Calculated properties

Task: estimate the r2SCAN + T-matrix and Boltzmann transport result for a Cu dopant on a Sn site (Cu_Sn) in tetragonal rutile tin dioxide (defect conc. 1E20/cm3, q = -1, 2 unpaired e⁻, excl. free-carrier scattering) (remark: this method missed its lab check on dopants that give free carriers; the defect's scattering is probably a little low; leaves out scattering by the defect's spin or reorientation).
Answer: mean inverse phonon lifetime at 1.5 THz from defect-induced force-constant changes alone 0.34 ns⁻¹, mean inverse phonon lifetime at 2 THz from defect-induced force-constant changes alone 1.1 ns⁻¹, mean inverse phonon lifetime at 3 THz from defect-induced force-constant changes alone 14 ns⁻¹, mean inverse phonon lifetime at 4 THz from defect-induced force-constant changes alone 46 ns⁻¹, mean inverse phonon lifetime at 6 THz from defect-induced force-constant changes alone 44 ns⁻¹ and mean inverse phonon lifetime at 8 THz from defect-induced force-constant changes alone 66 ns⁻¹